First-principles data

Ba3Mg4La(110) (space group P4/mmm, #123) (14.6 Å slab) was studied in optB88-vdW (remark: doubtful: it includes the strain energy of another functional's geometry), where its surface energy equals 0.7 J/m². The (010) surface of Rb2ZnAsH (space group P21/m) (8.4 Å film) was studied in BEEF-vdW (remark: doubtful: it includes the strain energy of another functional's geometry), where its surface energy equals 0.4 J/m².